Computed values

DFT-PBEsol run on Ti substituting for Si at the (101) twin boundary in MnP-type NiSi, 0.99 solute atoms per nm² (remark: not checked against measurements; a lower structure may exist) finished: segregation energy from the same sort of site in bulk NiSi (negative if bound) (most stable site) = -0.96 eV